Calculated properties

formula; symmetry; system; functional; result
Sb2Se2Te; -; two-dimensional crystal; HSE06; calculated VBM–CBM gap 1.2 eV
Ti4O5; I4/m; -; PBE; enthalpy of formation -2.7 eV per atom